formula & symmetry & method & E_g (r2SCAN+SOC) [eV] \\
\hline
AgMg2AlSe4 & Pmn21 & r²SCAN with spin-orbit coupling & 2.55 \\
AcTaO4 & #36 & r²SCAN with spin-orbit coupling & 3.73 \\